DFT results

DFT (PBEsol) run on K2BaSrI6 (space group R3), (0001) plane strained biaxially by -1% finished: volume = 48.2 Å³/atom
DFT-LDA run on ordered HgS0.5Te0.5 (space group P-4m2), (001) biaxial strain, ε_∥ = +3%, ε_⊥ = 0 finished: energy relative to the unstrained cell = 19.61 meV/atom, mean in-plane stress, positive in tension = 3.361 GPa
PET-MAD-S 1.6 (machine-learned potential) run on B2NP (space group I-42d) finished: formation energy = -0.48 eV/atom
HISS run on Hf2GaN (space group R-3m) finished: volume = 15.3 Å³/atom
DFT (PBEsol) run on RaS2 (space group C2/c) (remark: doubtful) finished: hole mass (harmonic mean over directions) = 1.537 m_e
RPA@r2SCAN run on LaPdSb (space group F-43m) finished: formation energy = -1.20 eV/atom
r2SCAN meta-GGA run on CaGaAlSe2S2 (space group P21), (010) plane strained biaxially by -1.6% finished: lowest optical phonon at the zone centre (negative if imaginary) = 24.08 cm⁻¹, mean electronic relative permittivity = 5.073, long-wavelength refractive index (mean over directions) = 2.252
r2SCAN meta-GGA run on ZnCd4SeTe4 (space group Imm2) finished: formation energy = -0.59 eV/atom
MACE-MPA-0 (machine-learned potential) run on ordered In1.5Al0.5S3 (space group R3) finished: volume = 21.3 Å³/atom
r2SCAN meta-GGA run on Y2CuAl3 (space group P3m1) finished: volume = 20.6 Å³/atom
r2SCAN meta-GGA run on Mg4BeCdTe6 (space group Cm) finished: static dielectric constant = 8.1
r2SCAN+SOC run on ordered W0.75Mo1.25Ta (space group Imm2) finished: density of states within about 0.4 eV of the Fermi level = 0.480 states/eV per atom, energy of mixing from WMo3 and WTa3 in the Fm-3m structure = -106.4 meV/atom